compound & space group & theory & remark & ΔE_mix vs. I4/m Ba₂CaRuO₆ and I4/m Sr₂CaRuO₆ [meV/atom] \\
\hline
BaSrCaRuO₆ & I4̄, No. 82 & r2SCAN & doubtful: the cell and its end members may not have kept one structure & 9.725 \\